Simulation summary

[r2SCAN molecular dynamics] hydroxylated monoclinic HfO2(-111), with 2.3 terminal OH, 2.3 bridging OH and 2.3 H2O per nm², one impact of a neutral 25 eV Ar atom, incident along the normal, aimed at a point 0.1 Å from the highest Hf atom, on a line that passes 1.78 Å from O 1.0 Å below the top and 0.10 Å from Hf 2.1 Å below the top, slab at 0 K, depths below the host's highest atom, negative above it (remark: the total energy wasn't well conserved; one trajectory, not a mean): increase in potential energy at t = 1.2 fs = -0.03 eV, increase in potential energy at t = 7.1 fs = -0.03 eV, increase in potential energy at t = 13 fs = 0.17 eV, increase in potential energy at t = 18.9 fs = 1.33 eV, increase in potential energy at t = 26.2 fs = 10.95 eV, increase in potential energy at t = 30.3 fs = 20.11 eV
[r2SCAN molecular dynamics] surface obtained by adding 13.5 F atoms per nm² to pristine Si(100) with tilted dimers in p(2×2) order, one impact of a neutral 25 eV Kr atom, projectile launched perpendicular to the surface, aimed to miss fluorine at height 1.0 Å by 0.72 Å and silicon at depth 0.2 Å by 1.81 Å, 0 K substrate, negative depths lie above the highest host atom (remark: the total energy wasn't well conserved; one trajectory, not a mean): increase in potential energy at t = 55.9 fs = 7.82 eV, increase in potential energy at t = 76.8 fs = 10.51 eV, increase in potential energy at t = 235.9 fs = 14.39 eV, increase in potential energy at t = 337 fs = 10.88 eV, increase in potential energy at t = 421 fs = 9.69 eV, increase in potential energy at t = 541 fs = 9.33 eV
[r2SCAN molecular dynamics] initially bare β-Si3N4(10-10), then modified (added HF: 6.8 per nm²), recoil ejection of NH3 from the surface, 0 K, 1.32 nm² cell, one trajectory, 0.4899 eV kick of NH3 as one unit along the outward surface normal, not covalently bound, N 0.69 Å beneath the topmost atom (remark: may be off, as the trajectory didn't conserve energy well): increase in potential energy at t = 22.3 fs = 0.08 eV, increase in potential energy at t = 47.8 fs = 0.21 eV
[r2SCAN molecular dynamics] uncovered MgO(100) substrate, one impact of a neutral 25 eV Ar atom, incident along the normal, aimed at a point 0.1 Å from the highest Mg atom, on a line that passes 0.10 Å from Mg at the top and 0.09 Å from O 2.1 Å below the top, slab at 0 K, depths below the host's highest atom, negative above it (remark: the total energy wasn't well conserved; one trajectory, not a mean): increase in potential energy at t = 61.1 fs = 16.24 eV, increase in potential energy at t = 83.2 fs = 12.39 eV, increase in potential energy at t = 100.2 fs = 10.06 eV, increase in potential energy at t = 115.2 fs = 9.46 eV, increase in potential energy at t = 130.1 fs = 8.80 eV, increase in potential energy at t = 145.1 fs = 8.68 eV
[r2SCAN molecular dynamics] amorphous SiO2 with 4.1 nm⁻² Si-CH3, recoil ejection of Si from the surface, T = 0 K, cell area A = 1.45 nm², E_recoil = 28.22 eV, outward and ⊥ surface, Si bound to 4 substrate O atoms, height −5.60 Å relative to the topmost atom, single trajectory (remark: a learned potential made the glass): increase in potential energy at t = 117.99 fs = 23.65 eV, increase in potential energy at t = 135.99 fs = 23.47 eV
[r2SCAN molecular dynamics] initially bare Cu(111), then modified (added S: 1.5 per nm²), recoil ejection of S from the surface, kick along the outward normal to the S atom, which has 3 S-Cu bonds to the surface and is outermost, 0.66 nm² cell at 0 K, one trajectory after a recoil of 5.005 eV: increase in potential energy at t = 9.82 fs = 1.05 eV, increase in potential energy at t = 22.25 fs = 2.71 eV, increase in potential energy at t = 39.49 fs = 3.65 eV, increase in potential energy at t = 63.18 fs = 4.29 eV, increase in potential energy at t = 92.91 fs = 4.66 eV